| Formula | Space group | Theory | Resistivity–mean free path product along the worst axis [×10⁻¹⁶ Ω m²] | Charge-current spin polarization P_j [%] |
|---|---|---|---|---|
| TiAl₅ | P6₃22, hexagonal | r2SCAN | 18.7 | -23 |